Computed values

[LAK on r2SCAN geometries] amorphous multicomponent oxide with In, Ga and Zn cations in a mole ratio of 2:1:1, Zn atom (bonded to 4 O; 3.66 Å from the defect) at an O vacancy holding two H (charge +2; as one H on metal and a hydroxyl; the missing O was bonded to 2 Ga and 1 Zn; nearest metals Ga at 1.8 Å, Ga at 1.9 Å, Zn at 2.1 Å, Ga at 2.5 Å and Ga at 3.7 Å) (remark: such values missed their lab check; a learned potential made the glass): ⁶⁷Zn NQCC (C_Q) = 30.2 MHz
[r²SCAN] amorphous In-Zn oxide (In:Zn = 1:1), Zn atom (bonded to 4 O at 1.92 to 2.14 Å), defect-free, quenched sample 1 (remark: such values missed their lab check; a learned potential made the glass): ⁶⁷Zn NQCC (C_Q) = 32.9 MHz, electric-field-gradient (EFG) asymmetry η = 0.11
[LAK on r2SCAN geometries] indium zinc oxide (amorphous, 1 In per 3 Zn), Zn atom (bonded to 4 O at 1.92 to 1.99 Å), defect-free, quenched sample 3 (remark: such values missed their lab check; a learned potential made the glass): ⁶⁷Zn NQCC (C_Q) = -15.1 MHz
[HSE06 on r2SCAN geometries] reduced-density amorphous InGaZnO4 (ρ = 5.53 g cm⁻³), Zn atom (bonded to 4 O; 3.65 Å from the defect) at interstitial H (charge -1; as a hydroxyl; nearest metals Zn at 2.4 Å, Zn at 2.6 Å, In at 2.8 Å, Zn at 3.2 Å and In at 3.3 Å) (remark: such values missed their lab check; a learned potential made the glass; metals trap two of the electrons, and in HSE06 such forms are almost never as stable as charge +1): ⁶⁷Zn NQCC (C_Q) = -15.6 MHz
[LAK on r2SCAN geometries] amorphous Ga-Zn oxide (Ga:Zn = 1:2), Zn atom (bonded to 4 O; 3.62 Å from the defect) at an O vacancy holding one H (charge -1; as H on metal; the missing O was bonded to 2 Ga and 1 Zn; nearest metals Ga at 1.6 Å, Ga at 1.7 Å, Zn at 2.1 Å, Zn at 2.6 Å and Zn at 3.5 Å) (remark: such values missed their lab check; a learned potential made the glass; metals trap two of the electrons, and in HSE06 such forms are almost never as stable as charge +1): ⁶⁷Zn NQCC (C_Q) = 31.5 MHz
[HSE06 on r2SCAN geometries] indium zinc oxide (amorphous, 1 In per 2 Zn), Zn atom (bonded to 5 O; 3.16 Å from the defect) at an O vacancy holding two H (charge +2; as one H on metal and a hydroxyl; the missing O was bonded to 2 In and 2 Zn; nearest metals Zn at 1.9 Å, In at 2.0 Å, In at 2.3 Å, Zn at 3.0 Å and Zn at 3.5 Å) (remark: such values missed their lab check; a learned potential made the glass): ⁶⁷Zn NQCC (C_Q) = -15.3 MHz
[HSE06 on r2SCAN geometries] amorphous In-Ga-Zn oxide (In:Ga:Zn = 5:1:6), Zn atom (bonded to 4 O; to 5 O without the defect; 2.61 Å from the defect) at an O vacancy (charge +2; the missing O was bonded to 2 In and 2 Zn; nearest metals In at 2.5 Å, Zn at 2.6 Å, Zn at 2.6 Å, Zn at 2.6 Å and In at 2.7 Å) (remark: such values missed their lab check; a learned potential made the glass): ⁶⁷Zn NQCC (C_Q) = 34.9 MHz
[LAK on r2SCAN geometries] indium zinc oxide (amorphous, 1 In per 5 Zn), Zn atom (bonded to 4 O at 1.92 to 2.12 Å) (the lower in coupling of 2 such), defect-free, quenched sample 1 (remark: such values missed their lab check; a learned potential made the glass; the sign means little, as η is near 1): ⁶⁷Zn NQCC (C_Q) = -19.1 MHz
[HSE06 on r2SCAN geometries] amorphous In-Ga-Zn oxide (In:Ga:Zn = 1:3:6), Zn atom (bonded to 4 O at 1.90 to 2.16 Å), defect-free, quenched sample 3 (remark: such values missed their lab check; a learned potential made the glass): ⁶⁷Zn NQCC (C_Q) = 32.3 MHz
[HSE06 on r2SCAN geometries] amorphous multicomponent oxide with In, Ga and Zn cations in a mole ratio of 1:3:2, Zn atom (bonded to 4 O; 2.62 Å from the defect) at an O vacancy holding one H (charge -1; as H on metal; the missing O was bonded to 1 In, 1 Ga and 2 Zn; nearest metals Ga at 1.5 Å, Zn at 1.9 Å, Zn at 2.6 Å, In at 2.7 Å and Ga at 3.6 Å) (remark: such values missed their lab check; a learned potential made the glass; it may ionize in a larger cell; metals trap two of the electrons, and in HSE06 such forms are almost never as stable as charge +1): ⁶⁷Zn NQCC (C_Q) = -34.0 MHz
[r2SCAN with semicore states] amorphous multicomponent oxide with In, Ga and Zn cations in a mole ratio of 3:1:2, Zn atom (bonded to 4 O at 1.98 to 2.09 Å), defect-free, quenched sample 1 (remark: such values missed their lab check; a learned potential made the glass): ⁶⁷Zn NQCC (C_Q) = 26.2 MHz
[HSE06 on r2SCAN geometries] amorphous In-Ga-Zn oxide (In:Ga:Zn = 1:1:2), Zn atom (bonded to 4 O; 2.66 Å from the defect) at interstitial H (charge -1; as H on metal; nearest metals Zn at 1.7 Å, In at 1.9 Å, Zn at 2.7 Å, Ga at 2.9 Å and Zn at 3.4 Å) (remark: such values missed their lab check; a learned potential made the glass; usually not the lowest form at this charge; includes a lasting rearrangement of the glass): ⁶⁷Zn NQCC (C_Q) = 27.2 MHz
[LAK on r2SCAN geometries] amorphous multicomponent oxide with In, Ga and Zn cations in a mole ratio of 2:1:2, Zn atom (bonded to 4 O at 1.89 to 1.99 Å), defect-free, quenched sample 4 (remark: such values missed their lab check; a learned potential made the glass): ⁶⁷Zn NQCC (C_Q) = 22.3 MHz
[HSE06 on r2SCAN geometries] amorphous In-Ga-Zn oxide (In:Ga:Zn = 10:1:1), Zn atom (bonded to 4 O at 1.92 to 2.06 Å), defect-free, quenched sample 2 (remark: such values missed their lab check; a learned potential made the glass): ⁶⁷Zn NQCC (C_Q) = 21.0 MHz
[HSE06 on r2SCAN geometries] gallium zinc oxide (amorphous, 1 Ga per 5 Zn), Zn atom (with a share of the trapped electrons; neighbours O at 1.95, 1.98 and 2.08 Å; nearest metal Ga at 2.40 Å; 4.55 Å from the defect) at interstitial H (charge -1; as a hydroxyl; nearest metals Zn at 2.2 Å, Ga at 2.3 Å, Zn at 2.5 Å, Zn at 2.6 Å and Zn at 2.7 Å) (remark: such values missed their lab check; a learned potential made the glass; metals trap two of the electrons, and in HSE06 such forms are almost never as stable as charge +1; includes a lasting rearrangement of the glass; the sign means little, as η is near 1): ⁶⁷Zn NQCC (C_Q) = 19.2 MHz, electric-field-gradient (EFG) asymmetry η = 1
[LAK on r2SCAN geometries] amorphous In-Ga-Zn oxide (In:Ga:Zn = 1:2:1), Zn atom (bonded to 4 O; 3.98 Å from the defect) at an O vacancy (charge 0; the missing O was bonded to 3 In; nearest metals In at 1.8 Å, In at 2.0 Å, In at 2.6 Å, Ga at 3.4 Å and Ga at 4.0 Å) (remark: such values missed their lab check; a learned potential made the glass; includes a lasting rearrangement of the glass): ⁶⁷Zn NQCC (C_Q) = -24.7 MHz